Computed values

| Compound | Case | Method | Remark | Energy of the initial state relative to the neutral dangling bond alone, H2 in the gas and an electron at the conduction edge of Si0.75Ge0.25 [eV] | Energy of the transition state relative to the neutral dangling bond alone, H2 in the gas and an electron at the conduction edge of Si0.75Ge0.25 [eV] |
|---|---|---|---|---|---|
| SiO2 on strained Si0.75Ge0.25(001), lattice-matched in-plane to Si | Si dangling bond (backed by two Si and one Ge, a centre of the Pb family) near the interface, 0.9 Å into the Si0.75Ge0.25 from interface 1, total charge -1, reaction: Si-H + H in a bond of the channel → bare Si + H2 | HISS | one path at one site in one model; the bonds that change differ from those named; the same calculation in HSE06 missed its lab check | -0.28 | 0.84 |